| crystal | system | functional | remark | ¹⁷O quadrupole coupling C_Q (eQV_zz/h) [MHz] |
|---|---|---|---|---|
| amorphous InGaZnO₄ with a low mass density of 4.75 g cm⁻³ | O atom (bonded to 2 In and 1 Zn; 2.89 Å from the defect) at an O vacancy holding one H (charge -1; as H on metal; the missing O was bonded to 2 In and 1 Ga; nearest metals Ga at 1.6 Å, In at 2.3 Å, Ga at 3.3 Å, In at 3.6 Å and In at 3.7 Å) | LAK on r2SCAN geometries | such values missed their lab check; a learned potential made the glass; metals trap two of the electrons, and in HSE06 such forms are almost never as stable as charge +1 | 4.64 |